Computed values

formula & system & theory & remark & ΔΦ [eV] \\
\hline
uncoated RuAl(110) substrate & ordered monolayer of the sulfonic acid C18H38O3S (R-SO3H → RSO3* + ½ H2, R = octadecyl), packing density 3.19 molecules/nm², 2 per supercell & BEEF-vdW on rev-vdW-DF2 geometries & this kind of calculation missed its lab check; r2SCAN+rVV10's magnetism here may be an artefact; such changes were mostly too negative & -0.84 \\